Simulation summary

gaseous BCl2(hfac), name: dichloro(hexafluoroacetylacetonato)borane by G0W0@ωB97X-D3(BJ)//ωB97X-D3(BJ) (remark: not checked against measurements) => binding energy of occupied level 30, counted from the highest, with levels of like energy grouped 35.3 eV, binding energy of occupied level 31, counted from the highest, with levels of like energy grouped 39.2 eV